r2SCAN+rVV10 run on 1,2,4-triazole adsorbed on bare Co(0001), associative (non-dissociative) adsorption at 1.19 nm⁻² finished: surface distortion energy = 0.13 eV, deformation energy of the adsorbate = 0.03 eV, adsorbate-slab interaction energy, excluding deformation energies = -1.34 eV, nonlocal dispersion contribution to the adsorption energy = -0.32 eV
a collision-limit estimate on ωB97M-V//PBE0-D3(BJ) run on the gas-phase reaction TaCl4(NMe2) → TaCl3(NMe2) + Cl (remark: not checked against measurements) finished: upper limit of log10 k∞ (k∞ in s⁻¹) at 200 °C = -22.6, upper limit of log10 k∞ (k∞ in s⁻¹) at 300 °C = -15.7, upper limit of log10 k∞ (k∞ in s⁻¹) at 400 °C = -10.9
GGA-PBEsol run on HfO2:(Y,Nb) in the polar Pca2₁ phase, on 6.25% and 6.25% of cation sites respectively, zero external stress, one Hf28Y2Nb2O64 SQS supercell, one domain, index 1 for the long axis and 3 for the polar axis, pointing along P relative to fluorite (remark: not checked against measurements) finished: d33 = -2.1 pm/V, d31 = -3.1 pm/V, d32 = -1.9 pm/V, d15 = -2.7 pm/V, d24 = 8.4 pm/V, d33,f piezo coefficient of a clamped thin film (c-axis direction) = -3.68 pm/V
ωB97M-V/SMD//B3LYP-D4 run on third transition state in the aqueous cleavage of the Si-O bond of Si(CH2NH2)(OH)2-OSiH3 (a cluster model of a low-k film or a silane's monolayer) by water (helped by H3PO4), 3 further explicit waters, etchant at 1 mol/L, associative path; at this point: Si-O breaks and H transfer finished: Wiberg bond index of the Si–O bond to the leaving group = 0.43, IAO-derived charge of the silicon center = 1.76 e, intrinsic atomic orbital (IAO) charge of the departing oxygen = -0.92 e
r2SCAN+rVV10 run on otherwise clean Si(001)-2×1 with one C atom substituted at the nearest equivalent top-layer site that is not bonded to the site, reaction Cl* + H* → HCl(g) (recombinative desorption) at neighbouring atoms of two dimers in one row (Si-Cl and Si-H), in-plane supercell area 2.36 nm² (remark: a state with two lone dangling bonds may have a lower, spin-polarized form) finished: zero-point vibrational energy (ZPVE) correction to the reaction energy for forming the separated products = -0.08 eV
transition-state theory on rev-vdW-DF2//r2SCAN+rVV10 run on amorphous SiO2 surface with an OH density of 4.1 nm⁻², reaction [C4H12NSi]* + Ru(cymene)(chd) → [C4H12NSi]Ru(cymene)* + chd (Ru(cymene)(chd) = (1,3-cyclohexadiene)(p-cymene)ruthenium) at a full inhibitor layer of bis(dimethylamino)dimethylsilane (bound by SiMe2(NMe2)2 + H* → SiC4H12N* + C2H7N; 2.1 per nm²), 1.45 nm² supercell, gas pressure 10 Pa (remark: not checked against measurements; a spectator ligand has slipped on or left its metal; no saddle was found; one patch of a glass that a learned potential made; the products lie above the transition state; the slab has a lower form; with estimated vibrations) finished: log10 of the net rate per site in s⁻¹ at 150 °C, ignoring competing reactions = -30.2, log10 of the net rate per site in s⁻¹ at 250 °C, ignoring competing reactions = -24.4, log10 of the net rate per site in s⁻¹ at 350 °C, ignoring competing reactions = -20.5
rev-vdW-DF2 run on reaction Ti(CH3CH(CH3)OH)(CH3CH(CH3)O)2N* → Ti(CH3CH(CH3)O)2N* + CH3CH(CH3)OH* on N/Ti-terminated TiN(100) (remark: this method missed its lab check) finished: activation energy from the adsorbed reactant = 0.40 eV
optB88-vdW//rev-vdW-DF2 run on C2H6 adsorbed on Mo(111) (remark: the same calculation in rev-vdW-DF2 missed its lab check) finished: adsorbate binding energy (negative = attractive) = -0.33 eV, reaction energy of formation from gaseous CH4 and gaseous H2 = 0.38 eV
harmonic transition-state theory on optB88-vdW//rev-vdW-DF2 run on the reaction Rh(CO)4* → Rh(CO)3* + CO* on Rh(111) precovered with 4.0 CO per nm², 1.01 nm² cell (remark: the same calculation in rev-vdW-DF2 missed its lab check on clean surfaces' barriers; a ligand is bound by another atom than usual) finished: log10 of the forward rate coefficient in s⁻¹ at 200 °C = 12.1, log10 of the forward rate coefficient in s⁻¹ at 300 °C = 12.3, log10 of the forward rate coefficient in s⁻¹ at 400 °C = 12.5
scalar-relativistic r2SCAN run on an isolated pair of neutral Ba and Ir atoms, lowest electronic state found, the interaction energy over the bare nuclei's repulsion (remark: not checked against measurements; lacks spin-orbit coupling, which matters here) finished: V(r)/[Z₁Z₂e²/(4πε₀r)] at a separation of 2 Å = -8.97e-05, V(r)/[Z₁Z₂e²/(4πε₀r)] at a separation of 2.2 Å = -0.000137
r²SCAN run on wurtzite ZnO containing 66.7 at.% magnesium relative to total cations, (0001) film, +1% biaxial strain, one Mg32Zn16O48 SQS (remark: the same calculation in r2SCAN+rVV10 missed its lab check) finished: in-plane optical dielectric constant (perpendicular to c) = 3.17, ion-clamped dielectric constant parallel to c = 3.24
r2SCAN-D4//ωB97X-D3(BJ) run on gas-phase dissociation P(tBu)Cl2 → P(tBu)Cl + Cl (remark: not checked against measurements) finished: BDE at 0 K = 3.43 eV
rev-vdW-DF2 with spin-orbit coupling run on parallel-stacked bilayer WSe2 in AbA BcB registry, in-plane lattice strained +1% along both axes, site letters run upward, cations lowercase and anions uppercase (remark: not checked against measurements) finished: splitting between the two highest valence bands at K = 66 meV, electrostatic potential offset Δφ of the upper layer relative to the lower (averaged over atomic positions) = -54.8 mV
r²SCAN run on fault with slip vector ½ × 1/6[11-2] on (111) in a random fcc Cu0.917In0.083 alloy, before any segregation (remark: rough) finished: out-of-plane expansion at the fault = 0.05 Å
r2SCAN-D4//ωB97X-D3(BJ) run on dissociative electron attachment to gas-phase HOCH2CH2OH yielding CH2OH⁻ + CH2OH, parent molecule: ethylene glycol (remark: not checked against measurements) finished: 0 K thermochemical limit for the reaction = 3.66 eV
HSE run on o-HfO2 [Pca21, no. 29], interstitial Mo (Mo_i) (remark: a lower state may be missing; less sure for a partly filled d or f shell; the host's gap may be too narrow; this method missed its lab check) finished: (2+/+) CTL above the VBM = 3.43 eV, (2+/+) CTL below the CBM = 2.65 eV, (+/0) CTL above the VBM = 4.29 eV, (+/0) CTL below the CBM = 1.78 eV
r2SCAN-D4/SMD//B3LYP-D4 with no outer waters and a literature proton hydration energy run on acid dissociation C6H6NO2⁺ ⇌ C6H5NO2 + H⁺ in water, ligand, in any protonation state: picolinate (remark: the same calculation in ωB97M-V/SMD missed its lab check; the method's mean absolute error on like measurements is 3.4 log units) finished: pKa value at 25 °C = -0.5
scalar-relativistic PBE0 run on an isolated pair of neutral Al and Ni atoms, lowest electronic state found, relative to the separate atoms (remark: not checked against measurements) finished: interaction energy at a separation of 1.1 Å = 31.37 eV, interaction energy at a separation of 1.2 Å = 19.12 eV, interaction energy at a separation of 1.3 Å = 11.54 eV, interaction energy at a separation of 1.4 Å = 6.696 eV, interaction energy at a separation of 1.5 Å = 3.539 eV, interaction energy at a separation of 1.6 Å = 1.477 eV
r2SCAN ΔSCF on r2SCAN+rVV10 geometries run on Ir(111)-(2×2)-O (θ = 1/4, fcc sites), Cl atom (in AlCl2; bonded to Al) of reacted AlMeCl2 (split into AlCl2 (on Ir and O) and CH3 (on O)), adsorbed at a surface density of 0.98 × 10¹⁴ per cm² (remark: not checked against measurements; other products may be lower) finished: core-level Cl 2p3/2 binding-energy shift (relative to Cl bonded to Al in gaseous AlMeCl2, after adding the adsorbate-free surface's work function) = -1.95 eV, initial-state part of the Cl 2p3/2 shift (relative to Cl bonded to Al in gaseous AlMeCl2, after adding the adsorbate-free surface's work function) = -0.10 eV, final-state (screening) part of the Cl 2p3/2 shift (relative to Cl bonded to Al in gaseous AlMeCl2, after adding the adsorbate-free surface's work function) = -1.85 eV
B2GP-PLYP-D3(BJ)//ωB97X-D3(BJ) run on gaseous Ni(EtCp)2, name: bis(ethylcyclopentadienyl)nickel (remark: this method's mean absolute error is over its lab check's limit; spin-contaminated) finished: IP_ad = 6.10 eV
scalar-relativistic MP2 run on an isolated pair of neutral N and Cs atoms, lowest electronic state found, head-on collision, by centre-of-mass energy (remark: not checked against measurements) finished: distance of closest approach at 1000 eV = 0.4606 Å, distance of closest approach at 3000 eV = 0.2954 Å
r2SCAN + T-matrix and Boltzmann transport run on diamond-cubic Ge, Zn substitutional (Zn_Ge), -2 charge state, 1 × 10²⁰ defects per cm³, excluding phonon scattering by free carriers (remark: this method missed its lab check on dopants that give free carriers) finished: decrease in the lattice contribution to the thermal conductivity at 300 K = 23 %, 300 K thermal resistivity rise due to defects = 4.9 m K/kW
r2SCAN+rVV10 run on PH3 adsorbed on bare cubic TaN(100), distorted, coverage 0.65 per nm², intact (remark: the thin slab distorts; the surface is metastable, as it has a lower form) finished: shortest bond from adsorbate P to surface Ta = 2.58 Å, largest change in d(P–H) from the free to the adsorbed molecule = -0.006 Å
scalar-relativistic ωB97M-V run on single gas-phase pair of neutral Mg and Nb atoms, energy: CM frame, scattering: classical, potential: repulsive part, state: lowest found (remark: not checked against measurements) finished: momentum-transport cross section for collisions at 100 eV = 3.71 Å², momentum-transport cross section for collisions at 300 eV = 2.06 Å², momentum-transport cross section for collisions at 1000 eV = 0.997 Å², momentum-transport cross section for collisions at 3000 eV = 0.468 Å²